* PtAl2 in Fm-3m, fluorite-type structure, under a constant hydrostatic pressure of 8 GPa, in tension along [100], other stresses relaxed, stress and strain counted from the hydrostatic state: r2SCAN meta-GGA (remark: past the first instability in r2SCAN) interatomic distance for the most elongated Al–Al neighbor pair under 40% tensile strain 4.061 Å, interatomic distance for the most elongated Al–Al neighbor pair under 42.5% tensile strain 4.133 Å, interatomic distance for the most elongated Al–Al neighbor pair under 45% tensile strain 4.206 Å, interatomic distance for the most elongated Al–Al neighbor pair under 47.5% tensile strain 4.278 Å, interatomic distance for the most elongated Al–Al neighbor pair under 50% tensile strain 4.351 Å, interatomic distance for the most elongated Al–Al neighbor pair under 52.5% tensile strain 4.423 Å